Computed values

Calculations on hexagonal Pt2HfIn in P63/mmc with r²SCAN yield an average Bader charge of Pt of -1.31 e, an average Bader charge of Hf of 1.93 e and an average Bader charge of In of 0.69 e.

With r2SCAN+rVV10, we obtain for monoclinic Cs2Cd2Te2S in C2/m an electron effective mass m* of 0.41 m_e.